{"formula": "tetragonal Ti2GeAsTe2", "sg": "P-4m2", "xc": "SCAN+rVV10", "near-Fermi-level density of states (DOS, window half-width ≈ 0.2 eV) [states/eV per atom]": 0.333}
{"formula": "monoclinic At2I", "sg": "C2", "xc": "optB86b-vdW", "electron band mass [m_e]": 0.69}
{"formula": "orthorhombic Na4Be4AsP3", "sg": "Imm2", "xc": "MS2", "theoretical energy band gap [eV]": 1.66}
{"formula": "monoclinic PbMgSSe", "sg": "C2/m", "xc": "SevenNet-0 (machine-learned potential)", "E_f [eV atom⁻¹]": -0.90}
{"formula": "monoclinic Y6AsPS4", "sg": "C2/m", "xc": "DFT-LDA", "theoretical energy band gap [eV]": 0.00}
{"formula": "Nb2MoCo", "sg": "P4/mmm", "case": "+1.2% uniaxial strain along [001]", "xc": "SevenNet-l3i5 (machine-learned potential)", "ΔE vs. the undeformed cell [meV atom⁻¹]": 0.501, "uniaxial stress (+ tensile, − compressive) [GPa]": 0.808}
{"formula": "NbPdGe", "sg": "P63mc", "xc": "DFT-LDA", "atomic volume [A^3/atom]": 15.4}
{"formula": "monoclinic Mg3ZnCd2Cl6", "sg": "C2/m", "xc": "hybrid DFT (HSE06)", "ρ_calc [g/cm³]": 2.648, "avg. NN distance r_NN [Å]": 2.778, "a-axis lattice constant [Å]": 6.264, "lattice parameter b [Å]": 10.85, "unit cell dimension c [Å]": 10.83, "angle β between the conventional lattice vectors a and c [°]": 101.1}
{"formula": "rhombohedral Ba2NF", "sg": "R-3m", "case": "at 2 GPa", "xc": "DFT (r2SCAN)", "remark": "doubtful", "static dielectric constant": 92.0}
{"formula": "monoclinic K2GaBiO4", "sg": "P2/m", "xc": "DFT (PBEsol)", "hole eff. mass (directional harmonic avg.) [m_e]": 1.009, "VRH shear modulus G [GPa]": 40.96, "VRH-averaged elastic modulus E [GPa]": 106.7, "Poisson's ratio (Hill)": 0.302, "polycrystalline P-wave velocity [km/s]": 4.935}
{"formula": "RbNaMg2As2", "sg": "P4mm", "case": "on the lattice of KNaMg2As2", "xc": "DFT (PBEsol)", "remark": "without LO-TO splitting", "maximum zone-center phonon frequency (no LO-TO splitting) [cm⁻¹]": 302}
{"formula": "tetragonal HfNbO4", "sg": "I-4m2", "case": "at 8 GPa", "xc": "SCAN", "near-Fermi-level density of states (DOS, window half-width ≈ 0.2 eV) [states/eV per atom]": 0.783}
{"formula": "tetragonal Rb2NaAsBr2Cl4", "sg": "I4/mmm", "case": "on the lattice of Cs2NaAsBr2Cl4", "xc": "hybrid DFT (HSE06)", "theoretical energy band gap [eV]": 3.62}
{"formula": "orthorhombic SrCaPt2Ga", "sg": "Imm2", "case": "-1% biaxial strain in the (010) plane", "xc": "hybrid DFT (HSE06)", "near-Fermi-level density of states (DOS, window half-width ≈ 0.2 eV) [states/eV per atom]": 0.284, "ΔE vs. the undeformed cell [meV atom⁻¹]": 2.149, "average in-plane normal stress (+ tensile, − compressive) [GPa]": -1.508}
{"formula": "tetragonal MgNiO2", "sg": "I41/amd", "xc": "AM05+SOC", "remark": "not the ground state", "magnetic moment per atom [μB/atom]": 0.36}
{"formula": "rhombohedral CaRuCu2", "sg": "R3m", "xc": "DFT (r2SCAN)", "lowest zone-center optical phonon frequency (negative if imaginary) [cm⁻¹]": 83.56}